Simulation summary

Compound	Symmetry	Theory	Bulk modulus K [GPa]
Cs2AuCdO (cesium gold cadmium oxide)	No. 11	PBEsol	17
La8SbAs4S3	No. 166	r2SCAN	71
Ti-Cu-Al compound Ti2CuAl4	No. 160	PET-MAD-S 1.6 (machine-learned potential)	96
Ta-Nb-Fe compound Ta3Nb2Fe	No. 65	MACE-MPA-0 (machine-learned potential)	210
Mn2IrN (manganese iridium nitride)	No. 187	PBEsol	366
Mg-Pd-Ag-Au compound Mg2Pd2Ag3Au9	No. 5	EAM (force field)	129
SnGe2C3Si2	No. 1	SevenNet-0 (machine-learned potential)	141
Sr-Ca-La-Ir compound SrCa2LaIr	No. 123	HSE06	34
CuMgBa4Ge4O14	No. 81	MACE-MPA-0 (machine-learned potential)	70
V9Te7Se	No. 1	MACE-MPA-0 (machine-learned potential)	47
Sr-Pt-Sn compound Sr5Pt2Sn	No. 140	PET-OMat-S (machine-learned potential)	32
W-Mo compound W5Mo7	No. 12	PBEsol	299
Pd2Pt3Te (palladium platinum telluride)	No. 12	PET-OMat-S (machine-learned potential)	172
Rh-Cu compound RhCu5	No. 155	PBEsol	185
Na4NiPtSe4	Cm	r2SCAN	38
Sn5HgSe6 (tin mercury selenide)	No. 12	PET-OMat-S (machine-learned potential)	45
Nb-Rh-Co compound Nb2RhCo2	No. 127	PBEsol	245
YScSe2 (yttrium scandium selenide)	No. 8	PBEsol	88
Hf-Ni-Ru-Zn compound HfNi2Ru4Zn	No. 38	r2SCAN	220
InGa2BP4	Amm2	HSE06	88
Nb-V-Ir-Au compound NbV5IrAu	No. 25	r2SCAN	225
LiFe3C	Pm-3m	PBEsol	196
CaIn2Ge2 (calcium indium germanide)	No. 164	PET-OMat-S (machine-learned potential)	38
HfBa2OS3	No. 71	PBEsol	76